Simulation summary

Compound; Symmetry; System; Theory; Remark; Result
(001) monoclinic Ru2GeSi surface; P21, No. 4; film thickness 9.5 Å; DFT-r2SCAN; -; "mean distance to the closest neighbouring atom 2.398 Å; vertical distance between the film's topmost and bottommost nuclei 8.646 Å; separation of the closest pair of atoms 2.324 Å"
KAgRuCl6; P312; -; MACE-MPA-0 (machine-learned potential); -; B0 12 GPa
monoclinic Ba2LaHfO6 (barium lanthanum hafnium oxide); C2/m, No. 12; neutral Hf interstitial, 30-atom supercell; MS2; doubtful: the average over energy may be far from the value at the Fermi level itself, and can even change the other way; mean density of states in a window of roughly ±0.4 eV centred on EF 0.090 states/eV per atom
InGaSTe; -; 2D slab; r2SCAN+D4; doubtful; electron affinity (EA) 4.30 eV